rhombohedral perovskite BiAlO$_{3}$
functional: r²SCAN
lattice thermal conductivity along a at 300 K by the Boltzmann equation in r2SCAN: 4.66 W/(m K)
lattice thermal conductivity along b at 300 K by the Boltzmann equation in r2SCAN: 4.66 W/(m K)
lattice thermal conductivity along c at 300 K by the Boltzmann equation in r2SCAN: 5.09 W/(m K)
free path beyond which half of the heat is carried at 300 K by the Boltzmann equation in r2SCAN: 43.6 nm
mean lattice thermal conductivity with one isotope of each element at 300 K by the Boltzmann equation in r2SCAN: 4.80 W/(m K)
share of the heat-carrying phonons' scattering that is by four-phonon collisions at 300 K by the Boltzmann equation in r2SCAN: 13.5 %